Relaxed structures from a DFT study of Mo substituting for Ru at the Σ3 (111)[1-10] symmetric tilt grain boundary in CsCl-type RuAl

They can include metastable forms and reference structures, such as a clean host or a free molecule. Learned potentials proposed many of the starting structures, and made any amorphous part.

A periodic cell (Al56MoRu55), relaxed in r2SCAN with the first 20 atoms held:
112
Lattice="8.4373 0 0 4.2186 7.3069 0 0 0 24.9677" pbc="T T T"
Al 4.219 1.218 0
Al 8.437 1.218 0
Al 6.328 4.871 0
Al 10.547 4.871 0
Ru 2.109 0 1.16
Ru 6.328 0 1.16
Ru 4.219 3.653 1.16
Ru 8.437 3.653 1.16
Al 2.109 2.436 1.958
Al 6.328 2.436 1.958
Al 4.219 6.089 1.958
Al 8.437 6.089 1.958
Al 2.109 2.436 23.01
Al 6.328 2.436 23.01
Al 4.219 6.089 23.01
Al 8.437 6.089 23.01
Ru 2.109 0 23.808
Ru 6.328 0 23.808
Ru 4.219 3.653 23.808
Ru 8.437 3.653 23.808
Ru 4.22 1.218 2.61
Ru 8.435 1.218 2.61
Ru 6.328 4.868 2.61
Ru 10.547 4.87 2.609
Al 6.328 7.306 3.728
Al 4.217 3.653 3.755
Al 8.439 3.654 3.755
Al 10.547 7.304 3.755
Ru 2.11 2.436 4.486
Ru 6.328 2.435 4.482
Ru 4.218 6.088 4.486
Ru 8.438 6.088 4.486
Al 4.226 1.222 5.357
Al 8.43 1.222 5.357
Al 6.328 4.862 5.357
Al 10.546 4.871 5.37
Ru 2.109 0 6.193
Ru 4.21 3.659 6.251
Ru 8.445 3.658 6.251
Ru 10.547 7.298 6.251
Al 2.109 2.437 7.114
Al 6.327 2.437 7.087
Al 4.218 6.09 7.113
Al 8.438 6.09 7.113
Ru 4.214 1.217 7.988
Ru 8.442 1.217 7.988
Ru 6.328 4.878 7.989
Ru 10.547 4.874 8.057
Al 2.109 0.002 8.603
Al 6.328 0.001 8.753
Al 4.217 3.656 8.753
Al 8.439 3.656 8.754
Ru 6.328 2.437 9.728
Ru 2.109 2.292 9.978
Ru 4.345 6.163 9.979
Ru 8.311 6.164 9.979
Al 4.359 1.3 10.501
Al 8.298 1.299 10.501
Al 6.329 4.711 10.503
Al 10.546 4.871 10.569
Mo 2.109 0.001 11.201
Ru 4.192 3.67 11.365
Ru 8.465 3.669 11.366
Ru 10.547 7.276 11.364
Al 6.328 2.437 12.394
Al 2.11 2.481 12.565
Al 4.183 6.07 12.566
Al 8.474 6.07 12.567
Ru 2.109 0 13.551
Ru 6.328 0.026 13.691
Ru 4.242 3.64 13.692
Ru 8.414 3.64 13.693
Al 4.182 1.197 14.434
Al 8.473 1.197 14.434
Al 6.327 4.913 14.437
Al 10.546 4.872 14.476
Ru 6.327 2.437 15.046
Ru 2.109 2.453 15.134
Ru 4.204 6.082 15.134
Ru 8.451 6.081 15.134
Al 2.109 0.001 16.206
Al 6.328 0.001 16.259
Al 4.218 3.656 16.26
Al 8.437 3.656 16.26
Ru 4.216 1.218 16.972
Ru 8.439 1.218 16.972
Ru 6.328 4.875 16.974
Ru 10.547 4.872 17.01
Al 6.328 2.436 17.844
Al 2.109 2.433 17.858
Al 4.221 6.092 17.857
Al 8.434 6.092 17.857
Ru 2.11 0 18.72
Ru 6.328 0.003 18.739
Ru 4.221 3.652 18.739
Ru 8.434 3.652 18.739
Al 4.216 1.216 19.607
Al 8.439 1.216 19.607
Al 6.328 4.872 19.608
Al 10.547 4.87 19.622
Ru 2.109 2.433 20.482
Ru 6.328 2.434 20.479
Ru 4.22 6.088 20.482
Ru 8.436 6.088 20.482
Al 4.219 3.651 21.223
Al 8.437 3.651 21.223
Al 6.328 7.305 21.215
Al 10.546 7.306 21.223
Ru 4.218 1.217 22.355
Ru 8.438 1.217 22.355
Ru 6.328 4.871 22.355
Ru 10.546 4.87 22.356

A periodic cell (Al56MoRu55), relaxed in r2SCAN with the first 20 atoms held:
112
Lattice="8.4373 0 0 4.2186 7.3069 0 0 0 24.9677" pbc="T T T"
Al 4.219 1.218 0
Al 8.437 1.218 0
Al 6.328 4.871 0
Al 10.547 4.871 0
Ru 2.109 0 1.16
Ru 6.328 0 1.16
Ru 4.219 3.653 1.16
Ru 8.437 3.653 1.16
Al 2.109 2.436 1.958
Al 6.328 2.436 1.958
Al 4.219 6.089 1.958
Al 8.437 6.089 1.958
Al 2.109 2.436 23.01
Al 6.328 2.436 23.01
Al 4.219 6.089 23.01
Al 8.437 6.089 23.01
Ru 2.109 0 23.808
Ru 6.328 0 23.808
Ru 4.219 3.653 23.808
Ru 8.437 3.653 23.808
Ru 4.218 1.217 2.613
Ru 8.437 1.217 2.613
Ru 6.328 4.87 2.612
Ru 10.546 4.871 2.613
Al 2.11 0 3.742
Al 4.217 3.651 3.742
Al 8.439 3.651 3.742
Al 10.547 7.306 3.754
Ru 2.11 2.434 4.486
Ru 6.328 2.431 4.485
Ru 4.215 6.09 4.485
Ru 8.441 6.09 4.485
Al 6.328 4.871 5.328
Al 4.222 1.216 5.366
Al 8.434 1.215 5.365
Al 10.547 4.875 5.365
Ru 2.109 0.005 6.224
Ru 4.215 3.652 6.223
Ru 8.442 3.651 6.223
Ru 6.328 0.001 6.252
Al 2.11 2.437 7.115
Al 6.328 2.423 7.107
Al 4.207 6.098 7.106
Al 8.449 6.098 7.106
Ru 6.328 4.873 7.926
Ru 4.207 1.226 8.014
Ru 8.449 1.227 8.014
Ru 10.547 4.861 8.013
Al 4.26 3.68 8.689
Al 8.396 3.681 8.689
Al 6.328 7.261 8.689
Al 6.328 0.003 8.793
Ru 6.329 2.492 9.822
Ru 4.265 6.064 9.822
Ru 8.39 6.065 9.822
Mo 2.11 2.437 10.116
Al 4.363 1.137 10.544
Al 8.294 1.136 10.544
Al 6.328 4.873 10.484
Al 10.546 5.038 10.542
Ru 2.11 0.132 11.255
Ru 4.105 3.589 11.255
Ru 8.552 3.588 11.254
Ru 6.329 0.001 11.47
Al 6.328 2.444 12.453
Al 4.224 6.09 12.453
Al 8.432 6.088 12.453
Al 2.109 2.439 12.752
Ru 4.247 3.671 13.611
Ru 8.407 3.671 13.61
Ru 6.327 7.275 13.61
Ru 6.327 0 13.782
Al 6.327 4.873 14.442
Al 4.165 1.249 14.458
Al 8.489 1.248 14.458
Al 10.546 4.812 14.456
Ru 6.328 2.4 15.095
Ru 4.186 6.109 15.096
Ru 8.469 6.109 15.095
Ru 2.108 2.438 15.241
Al 4.227 3.661 16.215
Al 8.428 3.661 16.215
Al 6.328 7.299 16.215
Al 6.328 0.003 16.314
Ru 4.217 1.22 16.999
Ru 8.438 1.221 16.999
Ru 6.327 4.873 16.967
Ru 10.546 4.872 16.998
Al 6.328 2.439 17.848
Al 4.22 6.09 17.849
Al 8.435 6.089 17.848
Al 2.109 2.437 17.883
Ru 4.223 3.657 18.725
Ru 8.432 3.656 18.725
Ru 6.328 7.302 18.725
Ru 6.327 0 18.762
Al 4.214 1.22 19.617
Al 8.441 1.22 19.617
Al 6.328 4.871 19.605
Al 10.546 4.866 19.617
Ru 2.109 2.435 20.489
Ru 6.327 2.435 20.48
Ru 4.218 6.088 20.481
Ru 8.437 6.088 20.48
Al 4.22 3.653 21.218
Al 8.435 3.653 21.218
Al 6.328 7.303 21.217
Al 10.546 7.305 21.234
Ru 4.218 1.217 22.355
Ru 8.437 1.217 22.355
Ru 6.328 4.871 22.353
Ru 10.546 4.87 22.355

A slab (Al56MoRu55, net moment 1.4 μB), relaxed in r2SCAN with the first 20 atoms held:
112
Lattice="8.4373 0 0 4.2186 7.3069 0 0 0 36.33" pbc="T T F"
Al 2.105 2.441 15.773
Al 6.323 2.441 15.773
Al 4.214 6.095 15.773
Al 8.433 6.095 15.773
Ru 2.105 0.006 16.574
Ru 6.323 0.006 16.574
Ru 4.214 3.659 16.574
Ru 8.433 3.659 16.574
Al 4.214 1.224 17.731
Al 8.433 1.224 17.731
Al 6.323 4.877 17.731
Al 10.542 4.877 17.731
Ru 2.105 0.006 18.892
Ru 6.323 0.006 18.892
Ru 4.214 3.659 18.892
Ru 8.433 3.659 18.892
Al 2.105 2.441 19.678
Al 6.323 2.441 19.678
Al 4.214 6.095 19.678
Al 8.433 6.095 19.678
Ru 6.324 0.012 6.284
Ru 2.101 0.294 6.533
Ru 3.965 3.52 6.532
Ru 8.681 3.518 6.531
Al 4.4 1.116 7.21
Al 8.245 1.118 7.212
Al 6.324 4.877 7.25
Al 10.54 5.098 7.209
Mo 2.104 2.445 7.595
Ru 6.322 2.486 8.002
Ru 4.254 6.074 8.001
Ru 8.392 6.074 8.003
Al 6.323 0.007 8.881
Al 4.262 3.688 8.979
Al 8.384 3.688 8.978
Al 6.324 7.261 8.978
Ru 4.205 1.231 9.768
Ru 8.442 1.231 9.769
Ru 6.323 4.879 9.822
Ru 10.541 4.868 9.768
Al 2.105 2.442 10.625
Al 6.323 2.439 10.62
Al 4.21 6.098 10.62
Al 8.436 6.099 10.62
Ru 2.104 0.014 11.484
Ru 6.323 0.007 11.463
Ru 4.207 3.656 11.484
Ru 8.44 3.656 11.484
Al 4.216 1.224 12.39
Al 8.431 1.224 12.39
Al 6.323 4.877 12.408
Al 10.542 4.88 12.39
Ru 2.104 2.442 13.245
Ru 6.323 2.439 13.24
Ru 4.211 6.098 13.24
Ru 8.435 6.097 13.24
Al 2.105 0.005 13.983
Al 6.323 0.006 13.97
Al 4.215 3.661 13.983
Al 8.431 3.661 13.982
Ru 4.215 1.224 15.108
Ru 8.432 1.224 15.108
Ru 6.324 4.878 15.104
Ru 10.542 4.878 15.108
Ru 4.214 1.224 20.356
Ru 8.432 1.224 20.355
Ru 6.324 4.877 20.354
Ru 10.542 4.877 20.355
Al 2.105 0.005 21.484
Al 6.323 0.005 21.484
Al 4.214 3.658 21.483
Al 8.433 3.658 21.484
Ru 2.105 2.441 22.214
Ru 6.323 2.441 22.214
Ru 4.214 6.094 22.214
Ru 8.433 6.094 22.214
Al 4.214 1.223 23.081
Al 8.433 1.223 23.081
Al 6.323 4.877 23.08
Al 10.542 4.877 23.081
Ru 2.105 0.005 23.98
Ru 6.323 0.005 23.98
Ru 4.214 3.659 23.98
Ru 8.433 3.659 23.98
Al 2.105 2.441 24.809
Al 6.323 2.441 24.809
Al 4.214 6.094 24.809
Al 8.433 6.094 24.809
Ru 4.214 1.222 25.696
Ru 8.433 1.222 25.696
Ru 6.323 4.875 25.696
Ru 10.542 4.875 25.696
Al 2.105 0.004 26.571
Al 6.323 0.004 26.571
Al 4.214 3.657 26.571
Al 8.433 3.657 26.571
Ru 2.105 2.439 27.387
Ru 6.323 2.439 27.387
Ru 4.214 6.093 27.387
Ru 8.433 6.093 27.387
Al 4.214 1.222 28.251
Al 8.433 1.222 28.251
Al 6.323 4.875 28.251
Al 10.542 4.875 28.251
Ru 2.105 0.004 29.178
Ru 6.323 0.004 29.178
Ru 4.214 3.657 29.178
Ru 8.433 3.657 29.178
Al 2.105 2.438 29.837
Al 6.323 2.438 29.837
Al 4.214 6.091 29.837
Al 8.433 6.091 29.837

A slab (Al56MoRu55, net moment 3.6 μB), relaxed in r2SCAN with the first 20 atoms held:
112
Lattice="8.4373 0 0 4.2186 7.3069 0 0 0 36.33" pbc="T T F"
Al 2.105 2.441 15.773
Al 6.323 2.441 15.773
Al 4.214 6.095 15.773
Al 8.433 6.095 15.773
Ru 2.105 0.006 16.574
Ru 6.323 0.006 16.574
Ru 4.214 3.659 16.574
Ru 8.433 3.659 16.574
Al 4.214 1.224 17.731
Al 8.433 1.224 17.731
Al 6.323 4.877 17.731
Al 10.542 4.877 17.731
Ru 2.105 0.006 18.892
Ru 6.323 0.006 18.892
Ru 4.214 3.659 18.892
Ru 8.433 3.659 18.892
Al 2.105 2.441 19.678
Al 6.323 2.441 19.678
Al 4.214 6.095 19.678
Al 8.433 6.095 19.678
Mo 2.106 2.44 5.673
Ru 2.105 0.119 6.379
Ru 4.116 3.603 6.38
Ru 8.531 3.603 6.379
Ru 6.324 0.007 6.535
Al 4.171 1.249 7.222
Al 8.476 1.249 7.222
Al 10.541 4.828 7.221
Al 6.324 4.877 7.187
Ru 6.323 2.385 7.885
Ru 4.164 6.124 7.885
Ru 8.482 6.124 7.886
Ru 2.105 2.442 8.127
Al 4.229 3.669 8.935
Al 8.417 3.669 8.934
Al 6.323 7.296 8.935
Al 6.323 0.006 9.013
Ru 6.323 4.878 9.715
Ru 4.202 1.231 9.778
Ru 8.444 1.232 9.778
Ru 10.542 4.864 9.778
Al 6.323 2.446 10.592
Al 4.217 6.094 10.592
Al 8.429 6.094 10.592
Al 2.105 2.442 10.724
Ru 6.323 0.006 11.496
Ru 4.224 3.665 11.474
Ru 8.422 3.665 11.474
Ru 6.323 7.302 11.474
Al 4.21 1.226 12.39
Al 8.437 1.226 12.39
Al 6.323 4.878 12.364
Al 10.542 4.873 12.39
Ru 6.323 2.441 13.234
Ru 4.214 6.095 13.235
Ru 8.433 6.095 13.235
Ru 2.105 2.442 13.262
Al 6.323 0.006 13.986
Al 4.22 3.663 13.976
Al 8.426 3.663 13.976
Al 6.323 7.306 13.976
Ru 4.214 1.224 15.109
Ru 8.432 1.224 15.109
Ru 6.324 4.878 15.106
Ru 10.542 4.878 15.109
Ru 4.212 1.222 20.351
Ru 8.435 1.222 20.35
Ru 6.324 4.88 20.351
Ru 10.542 4.877 20.35
Al 2.105 0.004 21.486
Al 6.323 0.006 21.483
Al 4.215 3.657 21.483
Al 8.431 3.657 21.483
Ru 2.105 2.436 22.216
Ru 6.323 2.441 22.208
Ru 4.218 6.097 22.216
Ru 8.428 6.097 22.216
Al 10.542 4.876 23.05
Al 4.217 1.224 23.084
Al 8.43 1.224 23.084
Al 6.323 4.873 23.083
Ru 2.105 0.005 23.989
Ru 4.206 3.663 23.98
Ru 8.44 3.663 23.98
Ru 10.542 7.303 23.979
Al 2.105 2.433 24.837
Al 6.323 2.44 24.785
Al 4.221 6.099 24.837
Al 8.425 6.099 24.837
Ru 10.542 4.876 25.629
Ru 4.199 1.215 25.697
Ru 8.448 1.215 25.696
Ru 6.323 4.893 25.697
Al 6.323 0.006 26.532
Al 4.213 3.659 26.535
Al 8.433 3.659 26.535
Al 2.105 0.005 26.588
Ru 6.323 2.442 27.334
Ru 2.105 2.421 27.489
Ru 4.23 6.104 27.489
Ru 8.417 6.104 27.489
Al 10.542 4.876 28.082
Al 4.207 1.221 28.24
Al 8.439 1.221 28.239
Al 6.324 4.885 28.239
Ru 6.323 0.071 29.107
Ru 4.272 3.626 29.111
Ru 8.375 3.626 29.111
Al 6.323 2.44 29.887
Al 2.105 3.033 29.996
Al 3.702 5.799 29.996
Al 8.944 5.799 29.995

A slab (Al56MoRu55, net moment 3.9 μB), relaxed in r2SCAN with the first 20 atoms held:
112
Lattice="8.4373 0 0 4.2186 7.3069 0 0 0 36.33" pbc="T T F"
Al 2.105 2.441 15.773
Al 6.323 2.441 15.773
Al 4.214 6.095 15.773
Al 8.433 6.095 15.773
Ru 2.105 0.006 16.574
Ru 6.323 0.006 16.574
Ru 4.214 3.659 16.574
Ru 8.433 3.659 16.574
Al 4.214 1.224 17.731
Al 8.433 1.224 17.731
Al 6.323 4.877 17.731
Al 10.542 4.877 17.731
Ru 2.105 0.006 18.892
Ru 6.323 0.006 18.892
Ru 4.214 3.659 18.892
Ru 8.433 3.659 18.892
Al 2.105 2.441 19.678
Al 6.323 2.441 19.678
Al 4.214 6.095 19.678
Al 8.433 6.095 19.678
Ru 4.017 3.602 6.439
Ru 8.483 3.85 6.439
Ru 10.683 7.17 6.439
Mo 2.102 0.003 6.668
Al 4.462 1.225 7.147
Al 8.3 1.437 7.146
Al 6.199 4.654 7.147
Al 10.539 4.875 7.331
Ru 2.173 2.228 7.771
Ru 8.211 6.136 7.77
Ru 4.357 6.258 7.771
Ru 6.321 2.438 8.057
Al 8.455 3.645 8.921
Al 4.211 3.687 8.921
Al 10.515 7.296 8.921
Al 2.103 0.004 9.183
Ru 4.213 1.226 9.731
Ru 8.426 1.222 9.73
Ru 6.323 4.872 9.73
Ru 10.54 4.876 9.809
Al 2.1 2.414 10.613
Al 6.321 2.44 10.644
Al 4.236 6.104 10.613
Al 8.41 6.108 10.613
Ru 4.196 3.666 11.456
Ru 8.446 3.667 11.456
Ru 10.541 7.293 11.456
Ru 2.103 0.004 11.56
Al 4.229 1.231 12.365
Al 8.416 1.232 12.365
Al 6.321 4.858 12.365
Al 10.54 4.876 12.433
Ru 2.104 2.434 13.242
Ru 6.322 2.44 13.239
Ru 4.218 6.098 13.242
Ru 8.425 6.097 13.242
Al 2.104 0.005 14.021
Al 6.322 0.005 13.966
Al 4.213 3.659 13.966
Al 8.432 3.658 13.966
Ru 4.22 1.228 15.109
Ru 8.425 1.227 15.109
Ru 6.324 4.87 15.11
Ru 10.542 4.877 15.119
Ru 4.214 1.224 20.355
Ru 8.432 1.224 20.354
Ru 6.324 4.877 20.354
Ru 10.542 4.877 20.355
Al 2.105 0.005 21.482
Al 6.323 0.005 21.484
Al 4.214 3.658 21.484
Al 8.433 3.658 21.484
Ru 2.105 2.441 22.214
Ru 6.323 2.441 22.214
Ru 4.214 6.095 22.214
Ru 8.432 6.095 22.214
Al 4.214 1.223 23.08
Al 8.433 1.223 23.08
Al 6.323 4.877 23.08
Al 10.542 4.877 23.08
Ru 2.105 0.005 23.98
Ru 6.323 0.005 23.981
Ru 4.214 3.659 23.981
Ru 8.433 3.659 23.981
Al 2.105 2.44 24.809
Al 6.323 2.441 24.809
Al 4.214 6.094 24.809
Al 8.432 6.094 24.809
Ru 4.214 1.222 25.696
Ru 8.433 1.222 25.696
Ru 6.323 4.875 25.696
Ru 10.542 4.875 25.696
Al 2.105 0.004 26.57
Al 6.323 0.004 26.571
Al 4.214 3.658 26.571
Al 8.433 3.658 26.571
Ru 2.105 2.439 27.387
Ru 6.323 2.439 27.387
Ru 4.214 6.093 27.387
Ru 8.433 6.093 27.387
Al 4.214 1.222 28.251
Al 8.433 1.222 28.251
Al 6.323 4.875 28.251
Al 10.542 4.875 28.25
Ru 2.105 0.004 29.177
Ru 6.323 0.004 29.178
Ru 4.214 3.657 29.178
Ru 8.433 3.657 29.178
Al 2.105 2.438 29.837
Al 6.323 2.438 29.837
Al 4.214 6.091 29.837
Al 8.432 6.091 29.837
